At the r2SCAN level, glassy As-Sb-S-Se (28 at.% Sb, 19 at.% S and 17 at.% Se, balance As) (remark: a learned potential made the glass) shows a static dielectric constant of 22.3.

At the r2SCAN+rVV10 level, glassy tin gallium germanium oxide (Ga/(Sn+Ga+Ge) = 0.29, Ge/(Sn+Ga+Ge) = 0.07) (remark: a learned potential made the glass) shows a density of 6.163 g/cm³, a Young's modulus of 125 GPa, a mean coordination of the cations of 5.47, a mean bond length of 2.015 Å and a formation energy of -1.80 eV/atom.